DFT results

When the (11-20) surface of Sr2NiCuP2 in P-6m2 (7.9 Å film) is calculated with AM05 (remark: doubtful: it includes the strain energy of another functional's geometry), the specific surface energy is 1.16 J/m2.

When the (001) surface of FePTe in P21/c (8.2 Å film) is calculated with r²SCAN, the average nearest-neighbour interatomic distance is 2.273 Å, the extent of the slab's atomic coordinates along the surface normal is 6.913 Å and the separation of the closest pair of atoms is 2.106 Å.

We ran LDA on S_{Se} in a sheet of HgTeSe2 (1 of 24 replaced) and found that its ionisation energy is 5.53 eV.

We ran GGA-PBEsol on Al5As3PSb in Cm (remark: doubtful) and found that its static dielectric constant κ is 11.9.

We ran HSE on v_{Si}^{0} (next to 4 Si, 1 Ti and 3 V) in TiVSi4 in C2/m (36 atoms/cell) and found that its DOS within ~0.4 eV of EF is 0.243 states/eV per atom.

When Sb_{Si} in TiRuSi in Pnma (doped with 12.5% antimony) is calculated with r²SCAN, the DOS within ~0.4 eV of EF is 0.461 states/eV per atom.

We ran r²SCAN on MoWS3 in Pm and found that its avg. distance from Mo to its 8 NNs is 2.569 Å and its avg. distance from W to its 8 NNs is 2.553 Å.

We ran TM on an atomically thin sheet of NbWS2Te2 in Cm (1-layer slab) (remark: doubtful: it includes the strain energy of another functional's geometry) and found that its enthalpy of formation is -0.63 eV per atom.

When a (110) film of Sr2PdCuAs4 (about 8 Å thick (on the ordered crystal's own axes), with Pt for the outermost Pd) is calculated with HSE, the DOS within ~0.2 eV of EF is 0.339 states/eV per atom.

When Sc2ZrAl5(100) surface in I4/mmm (d_slab = 8.2 Å) is calculated with r²SCAN, the specific surface energy is 1.41 J/m2.

We ran BEEF-vdW on V_{Ti}^{0} (next to 2 Cu, 4 Mo and 8 Ti) in Ti5MoCu2 in I4/mmm (32 atoms/cell) and found that its DOS within ~0.4 eV of EF is 1.344 states/eV per atom.

When S_{i}^{0} in CaSb2S4 in P1 (28 atoms/cell) is calculated with GW (G0W0 from PBEsol), the calculated widest band gap in the vicinity of the Fermi level is 1.626 eV and the calculated electronic gap between occupied and empty levels is 1.626 eV.

We ran MACE-MPA-0 (machine-learned potential) on Co6Al7Ga in Pm and found that its enthalpy of formation is -0.48 eV per atom.

When Ti5In4Al in P4/mmm is calculated with LDA (remark: doubtful: it includes the strain energy of another functional's geometry), the enthalpy of formation is -0.28 eV per atom.

When a (100) film of NbNiAs (about 9 Å thick, with P for the outermost As) is calculated with HSE, the workfunction is 4.93 eV.

We ran GGA-PBEsol on N substituting for O in HfGeO4 in C2/c (1 in 16) (remark: doubtful: it relaxed to a cell whose proportions differ from the given one's by over 8%) and found that its net spin magnetization integrated over the cell is 1 μ_B and its maximum local spin moment is 0.508 μ_B.

We ran r²SCAN on Nb3N2(10-11) surface in R-3c (d_slab = 8.7 Å) and found that its DOS within ~0.2 eV of EF is 0.408 states/eV per atom.

We ran r2SCAN+D3(BJ) on Sc2Bi2Sb2Te9 in Cm and found that its a-axis length is 21.08 Å, its unit-cell parameter b is 4.234 Å, its lattice parameter c is 14.43 Å, its volumetric mass density is 6.394 g cm⁻³, its average nearest-neighbour interatomic distance is 2.938 Å and its lattice angle β of the conventional cell is 130.0 °.

When H_{F} in BaSrAg2Te2F2 in P4mm (1 of 8 replaced) is calculated with GGA-PBEsol, the substitution energy E_sub is 4.94 eV.

When a neutral Si vacancy in Sr3VSi2O8 in P-3m1 (42-atom cell) is calculated with HSE (remark: doubtful), the calculated widest band gap in the vicinity of the Fermi level is 1.738 eV.

When substitutional vanadium on the Hf site (next to 5 Hf, 4 Rh and 4 Zr) in Hf3ZrRh2 in P4mm (1 of 12 replaced) is calculated with GAM, the DOS within ~0.4 eV of EF is 0.814 states/eV per atom.

We ran LDA on Ru5CoAl6 in P4/mmm and found that its DOS within ~0.4 eV of EF is 0.713 states/eV per atom.

We ran HSE12s on a neutral As vacancy in BaNbNiAs2 in I-4m2 (25-atom cell) and found that its DOS within ~0.4 eV of EF is 0.456 states/eV per atom.

When TaNiP(010) surface in Pnma (d_slab = 5.3 Å) is calculated with HISS+SOC (remark: doubtful: it includes the strain energy of another functional's geometry), the specific surface energy is 2.60 J/m2.

When Pb_{In} in MgInF5 in C2/c (1 of 4 replaced) is calculated with DD-r2SCANH (remark: doubtful), the calculated widest band gap in the vicinity of the Fermi level is 4.303 eV.

When the (010) surface of InTeS in P21/c (10.4 Å film) is calculated with GGA-PBEsol, the specific surface energy is 0.23 J/m2.

We ran GGA-PBEsol on ScTi2PtN in I4/mcm (remark: without LO-TO splitting) and found that its highest phonon wavenumber at q = 0 (without LO–TO splitting) is 563 1/cm.

We ran r2SCAN+D4 on CdZn6S7 in C2 and found that its calculated widest band gap in the vicinity of the Fermi level is 2.467 eV and its calculated electronic gap between occupied and empty levels is 2.467 eV.

When a thin film exposing the (010) face of In5P4Sb (approximately 11 Å thick, {110} in cubic notation, with arsenic replacing the outermost phosphorus) is calculated with HSEsol, the ionisation energy is 4.91 eV.

We ran r²SCAN on CaCo2SiGe in I4mm and found that its DOS within ~0.4 eV of EF is 0.441 states/eV per atom.

We ran HSE on Sc2InSe(11-20) surface in P63/mmc (d_slab = 3.6 Å) (remark: doubtful: it includes the strain energy of another functional's geometry) and found that its specific surface energy is 0.96 J/m2.

When Ti4CrN5 in I4/mmm is calculated with LDA (remark: not the ground state; doubtful: it includes the strain energy of another functional's geometry), the enthalpy of formation is -1.92 eV per atom.